At the DFT-r2SCAN level, the (110) LiBa$_{2}$Fe$_{2}$N$_{3}$ surface (C2/c) (outermost layer N, subsurface Fe) shows a computed E$_{g}$,surf of 0.11 eV.

At the DFT-r2SCAN level, the (0001) surface of CaAl2As2O7 (R32) (ending in half a plane of Ca over 3 O) shows a computed E$_{g}$,surf of 4.37 eV.

At the r²SCAN+rVV10 level, the (210) B1 PbS surface (outermost layer half a plane of PbS, subsurface PbS) shows a computed E$_{g}$,surf of 0.59 eV.

At the DFT-r2SCAN level, the (11-1) SrP$_{2}$ surface (P2$_{1}$/c) (outermost layer P, subsurface P and Sr) shows a computed E$_{g}$,surf of 0.31 eV.

According to DFT-r2SCAN, the (100) Y$_{2}$Cu$_{2}$O$_{5}$ surface (Pna2$_{1}$) (outermost layer half a plane of O, subsurface Cu, Y, half a plane of O and O) has a computed E$_{g}$,surf of 0.90 eV.

At the DFT-r2SCAN level, the (010) surface of LiAsO3 (C2/c) (ending in Li over half a plane of O and Li) shows a computed E$_{g}$,surf of 4.07 eV.

At the DFT-r2SCAN level, the (010) YMoB$_{4}$ surface (Pbam) (outermost layer B, subsurface B and Y) shows a computed E$_{g}$,surf of 0.00 eV.

At the DFT-r2SCAN level, the (01-12) surface of LaSc(PO4)2 (P-3m1) (ending in 2 O over O) shows a computed E$_{g}$,surf of 3.61 eV.

At the r²SCAN+rVV10 level, the (0001) GeAsTe$_{3}$ surface (P-31m) (outermost layer 3 Te, subsurface Ge) shows a computed E$_{g}$,surf of 0.42 eV.

At the DFT-r2SCAN level, the (01-11) Hf$_{2}$(CN$_{2}$)N$_{2}$ surface (P-3m1) (outermost layer N, subsurface N and Hf$_{2}$C) shows a computed E$_{g}$,surf of 2.80 eV.

According to r²SCAN+rVV10, the (001) AgP$_{15}$ surface (P-1) (outermost layer P, subsurface 2 P, 2 P, P and P) has a computed E$_{g}$,surf of 1.16 eV.

According to DFT-r2SCAN, the (110) Ag$_{2}$PdF$_{6}$ surface (P4$_{2}$/mnm) (outermost layer F, subsurface 2 F) has a computed E$_{g}$,surf of 1.01 eV.

At the r²SCAN+rVV10 level, the (1-11) C$_{20}$H$_{24}$N$_{2}$O$_{14}$Rb$_{2}$ surface (P-1) (outermost layer H (out of HO$_{2}$), subsurface half a plane of H, HO, HO, 2 O (out of HO$_{2}$) and H) shows a computed E$_{g}$,surf of 1.64 eV.

At the DFT-r2SCAN level, the (10-12) BaHfV$_{2}$O$_{8}$ surface (P-3m1) (outermost layer O, subsurface O) shows a computed E$_{g}$,surf of 2.93 eV.

At the DFT-r2SCAN level, the (010) arsenopyrite-type RuAsS surface (outermost layer AsS, subsurface 2 Ru) shows a computed E$_{g}$,surf of 0.37 eV.

According to r²SCAN+rVV10, the (100) C$_{9}$H$_{9}$ClCuN$_{5}$ surface (P-1) (outermost layer H (out of CNH), subsurface C (out of CH), 2 H (out of C$_{2}$H$_{3}$), C$_{2}$H (out of C$_{2}$H$_{3}$), H (out of CH), C, CN (out of CNH) and N) has a computed E$_{g}$,surf of 2.59 eV.

At the r²SCAN+rVV10 level, the (001) surface of C10H8CoN2S2 (C2/c) (ending in H (out of CHS) over H, C, CS (out of CHS) and C) shows a computed E$_{g}$,surf of 1.60 eV.

At the DFT-r2SCAN level, the (010) Ba$_{2}$SrTi$_{3}$O$_{9}$ surface (Cmm2) (outermost layer half a plane of O, subsurface BaTiO, 2 O and SrTiO) shows a computed E$_{g}$,surf of 2.24 eV.

At the r²SCAN+rVV10 level, the (100) zinc-blende GaSb surface (F-43m) (outermost layer half a plane of Ga, subsurface Sb) shows a computed E$_{g}$,surf of 0.27 eV.

According to DFT-r2SCAN, double perovskite Ba2MgO6U (111) (half a plane of Mg termination above BaO3) has a computed E$_{g}$,surf of 2.06 eV.

At the DFT-r2SCAN level, the (010) La$_{2}$Mo$_{3}$O$_{12}$ surface (C2/c) (outermost layer 4 O, subsurface 2 O) shows a computed E$_{g}$,surf of 4.03 eV.

At the DFT-r2SCAN level, the (11-20) rhombohedral perovskite LaCuO$_{3}$ surface (outermost layer 2 O, subsurface O) shows a computed E$_{g}$,surf of 0.00 eV.

According to r²SCAN+U, the (100) CsCoCl$_{3}$·2H$_{2}$O surface (Pcca) (outermost layer half a plane of CsCl, subsurface H) has a computed E$_{g}$,surf of 3.40 eV.

According to r²SCAN+rVV10, the (110) Rb$_{2}$SnCl$_{6}$ surface (Fm-3m) (outermost layer 2 Cl, subsurface Rb$_{2}$SnCl$_{2}$) has a computed E$_{g}$,surf of 2.79 eV.

According to DFT-r2SCAN, the (01-12) Ca$_{10}$Al$_{6}$Ge$_{9}$ surface (R-3m) (outermost layer Al, subsurface Ge) has a computed E$_{g}$,surf of 0.16 eV.

At the DFT-r2SCAN level, the (010) MgMo$_{3}$S$_{4}$ surface (P-1) (outermost layer S, subsurface S and Mg) shows a computed E$_{g}$,surf of 1.34 eV.

At the DFT-r2SCAN level, the (0001) surface of SrRhTeO6 (P312) (ending in half a plane of Sr over 3 O) shows a computed E$_{g}$,surf of 0.32 eV.

According to r²SCAN+rVV10, the (101) RbSn$_{2}$Br$_{5}$ surface (I4/mcm) (outermost layer half a plane of Br, subsurface Br and Sn) has a computed E$_{g}$,surf of 2.54 eV.

According to r²SCAN+rVV10, the (10-14) LaAgTeS surface (R-3m) (outermost layer AgS, subsurface LaTe) has a computed E$_{g}$,surf of 1.91 eV.

According to DFT-r2SCAN, the (001) LiCaSb surface (Pnma) (outermost layer Ca, subsurface Sb) has a computed E$_{g}$,surf of 1.01 eV.

According to DFT-r2SCAN, the (001) TlAgSe surface (Pnma) (outermost layer Tl, subsurface Se) has a computed E$_{g}$,surf of 0.91 eV.

At the DFT-r2SCAN level, the (001) alpha-ZnMoO$_{4}$ surface (outermost layer 3 O, subsurface Zn) shows a computed E$_{g}$,surf of 3.90 eV.